DFT results

Formula; Space group; Case; Theory; Remark; ⁸⁹Y isotropic hyperfine coupling constant [MHz]; Axial component b of the ⁸⁹Y hyperfine tensor (where A∥ = a + 2b) [MHz]
bixbyite yttrium oxide; -; Al replacing Y paired with N replacing O, charge +2, spin 1/2, on the Y site with 6 O at a mean 2.28 Å, about C1 symmetry, nucleus: Y with 6 O at 2.19 to 2.54 Å, 3.47 Å from the atom with the most spin; PBEsol on HSE06 geometries; the isotropic part lacks core polarization; -5.73; -0.95
monoclinic zirconia; -; Nb replacing Zr paired with Y replacing Zr, charge -1, spin 1/2, about C1 symmetry, nucleus: Y with 7 O at 2.18 to 2.37 Å, part of the defect, 3.33 Å from the atom with the most spin; r²SCAN on HSE06 geometries; "hardly checked against measurements for such a metal; the isotropic part lacks core polarization"; -1.13; -0.15
α-Al2O3; R-3c; Y on Al's site next to Y on Al's site, charge +1, spin 1/2, about C1 symmetry, nucleus: Y with 9 O at 2.03 to 2.88 Å, part of the defect, 2.51 Å from the atom with the most spin; r²SCAN on HSE06 geometries; the isotropic part lacks core polarization; 5.48; -1.20
baddeleyite-type hafnium oxide; -; Ta replacing Hf paired with Y replacing Hf, charge -1, spin 1/2, about C1 symmetry, nucleus: Y with 7 O at 2.17 to 2.36 Å, part of the defect, 3.31 Å from the atom with the most spin; PBEsol on HSE06 geometries; "hardly checked against measurements for such a metal; the isotropic part lacks core polarization"; -0.66; -0.14
hexagonal germanium dioxide; -; Y replacing Ge paired with a vacancy on the O sublattice, charge 0, spin 1/2, about C1 symmetry, nucleus: Y with 6 O at 2.07 to 3.01 Å, part of the defect, 3.47 Å from the atom with the most spin; r²SCAN on HSE06 geometries; "this charge is never the stable one; the isotropic part lacks core polarization"; -5.01; -0.43